{"compound": "Ca3Ag2Al9", "space_group": "Immm", "method": "r²SCAN", "width of hyperbolic range [eV]": 0.00, "mean interband ε2 from 800 to 2500 nm": 40}
{"compound": "Y6Sb2As3Te", "space_group": "C2/m", "method": "r2SCAN+rVV10", "width of hyperbolic range [eV]": 0.00, "mean interband ε2 from 800 to 2500 nm": 2.6}
{"compound": "Mg1 Pd1 Pt1 Zn1", "space_group": "I-4m2", "method": "r²SCAN", "width of hyperbolic range [eV]": 0.00, "mean interband ε2 from 800 to 2500 nm": 24}
{"compound": "Al1 Ga9 Zn2", "space_group": "P4/mmm", "method": "r²SCAN", "width of hyperbolic range [eV]": 0.00, "mean interband ε2 from 800 to 2500 nm": 48}
{"compound": "Al4 In1 La2 Pt3", "space_group": "P-4m2", "method": "r²SCAN", "width of hyperbolic range [eV]": 0.00, "mean interband ε2 from 800 to 2500 nm": 32}
{"compound": "S3 Se2 Te1 Y6", "space_group": "C2/m", "method": "r²SCAN", "width of hyperbolic range [eV]": 0.72, "mean interband ε2 from 800 to 2500 nm": 26}
{"compound": "Mg1 Ni6 Sc5", "space_group": "Immm", "method": "r²SCAN", "width of hyperbolic range [eV]": 0.00, "mean interband ε2 from 800 to 2500 nm": 21}
{"compound": "Pt1 Rh1 Zn1", "space_group": "Pm", "method": "r²SCAN", "width of hyperbolic range [eV]": 0.00, "mean interband ε2 from 800 to 2500 nm": 52}
{"compound": "Ga4 Ni2 Rh1 Y1", "space_group": "R-3m", "method": "r²SCAN", "width of hyperbolic range [eV]": 0.00, "mean interband ε2 from 800 to 2500 nm": 37}
{"compound": "Au2 Cu3 Si1", "space_group": "Cm", "method": "r²SCAN", "width of hyperbolic range [eV]": 0.00, "mean interband ε2 from 800 to 2500 nm": 39}
{"compound": "La3Rh4In7", "space_group": "C2/m", "method": "r²SCAN", "width of hyperbolic range [eV]": 0.00, "mean interband ε2 from 800 to 2500 nm": 42}
{"compound": "In8 La1 Pd4", "space_group": "I4/mmm", "method": "r²SCAN", "width of hyperbolic range [eV]": 0.00, "mean interband ε2 from 800 to 2500 nm": 39}
{"compound": "Ca1 In1 Pd4 Sn2", "space_group": "R-3m", "method": "r²SCAN", "width of hyperbolic range [eV]": 0.00, "mean interband ε2 from 800 to 2500 nm": 21}
{"compound": "As1 Ge1 Ni3", "space_group": "Pmmn", "method": "r²SCAN", "width of hyperbolic range [eV]": 0.00, "mean interband ε2 from 800 to 2500 nm": 36}
{"compound": "LaCo2B2C", "space_group": "I4/mmm", "method": "r²SCAN", "width of hyperbolic range [eV]": 0.02, "mean interband ε2 from 800 to 2500 nm": 29}
{"compound": "Mg3Au3Al2", "space_group": "P63/mcm", "method": "r²SCAN", "width of hyperbolic range [eV]": 0.00, "mean interband ε2 from 800 to 2500 nm": 60}
{"compound": "Bi1 Sb3", "space_group": "R-3m", "method": "r2SCAN+rVV10", "width of hyperbolic range [eV]": 0.00, "mean interband ε2 from 800 to 2500 nm": 62}
{"compound": "SrPdAgAs2", "space_group": "P4/nmm", "method": "r²SCAN", "width of hyperbolic range [eV]": 0.00, "mean interband ε2 from 800 to 2500 nm": 29}
{"compound": "Ba1 Pt2 Sb1 Sn1", "space_group": "P21/m", "method": "r²SCAN", "width of hyperbolic range [eV]": 0.00, "mean interband ε2 from 800 to 2500 nm": 26}
{"compound": "Ca1 Te3 Y2", "space_group": "Immm", "method": "r2SCAN+rVV10", "width of hyperbolic range [eV]": 0.00, "mean interband ε2 from 800 to 2500 nm": 7.6}
{"compound": "Sc3AgAl2", "space_group": "P4/mmm", "method": "r²SCAN", "width of hyperbolic range [eV]": 0.00, "mean interband ε2 from 800 to 2500 nm": 29}
{"compound": "La2Rh2H5", "space_group": "Imma", "method": "r²SCAN", "width of hyperbolic range [eV]": 0.00, "mean interband ε2 from 800 to 2500 nm": 11}
{"compound": "In6 Pd5 Rh1", "space_group": "Cmmm", "method": "r²SCAN", "width of hyperbolic range [eV]": 0.00, "mean interband ε2 from 800 to 2500 nm": 11}
{"compound": "Mg6 Zn7", "space_group": "R-3m", "method": "r²SCAN", "width of hyperbolic range [eV]": 0.00, "mean interband ε2 from 800 to 2500 nm": 84}
{"compound": "Al4 La2 Pt3 Ru1", "space_group": "P-4m2", "method": "r²SCAN", "width of hyperbolic range [eV]": 0.00, "mean interband ε2 from 800 to 2500 nm": 36}
{"compound": "In3 Sb1", "space_group": "Pmmm", "method": "r2SCAN+rVV10", "width of hyperbolic range [eV]": 0.00, "mean interband ε2 from 800 to 2500 nm": 85}
{"compound": "Mg1 Ni2 Sn2", "space_group": "Pmmn", "method": "r²SCAN", "width of hyperbolic range [eV]": 0.00, "mean interband ε2 from 800 to 2500 nm": 24}
{"compound": "La3Ni3Zn", "space_group": "Cmcm", "method": "r²SCAN", "width of hyperbolic range [eV]": 0.00, "mean interband ε2 from 800 to 2500 nm": 45}
{"compound": "Ac1 Li1 Pt2 Sn2", "space_group": "P-3m1", "method": "r²SCAN", "width of hyperbolic range [eV]": 0.00, "mean interband ε2 from 800 to 2500 nm": 22}
{"compound": "Au4GaSn", "space_group": "C2/m", "method": "r²SCAN", "width of hyperbolic range [eV]": 0.00, "mean interband ε2 from 800 to 2500 nm": 44}
{"compound": "CaNi2Zn4", "space_group": "I4/mmm", "method": "r²SCAN", "width of hyperbolic range [eV]": 0.00, "mean interband ε2 from 800 to 2500 nm": 31}
{"compound": "Al4 Au3 Mg1 Y2", "space_group": "P-4m2", "method": "r²SCAN", "width of hyperbolic range [eV]": 0.00, "mean interband ε2 from 800 to 2500 nm": 26}